SrMg5 (#191)
functional: LDA
remark: without LO-TO splitting
highest optical phonon frequency at Γ: 315 1/cm

Ti2Ru3Bi2 (#160), using the Ti2Ru3Sb2 cell parameters
functional: r2SCAN
remark: without LO-TO splitting
highest optical phonon frequency at Γ: 270 1/cm

Fe7Al2 (#164), (0001) in-plane biaxial strain of +3.6%
functional: EAM (force field)
remark: without LO-TO splitting
highest optical phonon frequency at Γ: 340 1/cm

cobalt sulfarsenide (#31)
functional: PBEsol
remark: without LO-TO splitting
highest optical phonon frequency at Γ: 403 1/cm

Hf2RhPt3 (#99), using the Hf2RhAu3 cell parameters
functional: r2SCAN
remark: without LO-TO splitting
highest optical phonon frequency at Γ: 159 1/cm

HfCr2SiC4 (#156)
functional: PBEsol
remark: without LO-TO splitting
highest optical phonon frequency at Γ: 710 1/cm

CaMgAgY (#216)
functional: optB88-vdW
remark: without LO-TO splitting
highest optical phonon frequency at Γ: 233 1/cm

TaW7 (#123)
functional: PBEsol
remark: without LO-TO splitting
highest optical phonon frequency at Γ: 222 1/cm

ScNbRu4 (F-43m)
functional: r2SCAN
remark: without LO-TO splitting
highest optical phonon frequency at Γ: 297 1/cm

CsRbBr2 (R-3m)
functional: PBEsol
remark: without LO-TO splitting
highest optical phonon frequency at Γ: 85 1/cm

MgGa4O7 (C2/c), at 3 GPa
functional: r2SCAN
remark: without LO-TO splitting
highest optical phonon frequency at Γ: 813 1/cm

BiCuSeO (#129), pressure: 6 GPa
functional: r2SCAN
remark: without LO-TO splitting
highest optical phonon frequency at Γ: 447 1/cm

Cu2SnTe3 (Imm2)
functional: PBEsol
remark: without LO-TO splitting
highest optical phonon frequency at Γ: 184 1/cm

ZrTiPbN2 (#63)
functional: PBEsol
remark: without LO-TO splitting
highest optical phonon frequency at Γ: 809 1/cm

Cu2ZnSnS2Te2 (#42), pressure: 4 GPa
functional: PET-OMat-S (machine-learned potential)
remark: without LO-TO splitting
highest optical phonon frequency at Γ: 294 1/cm

ordered InP0.6As0.4 (#5)
functional: MACE-MPA-0 (machine-learned potential)
remark: without LO-TO splitting
highest optical phonon frequency at Γ: 314 1/cm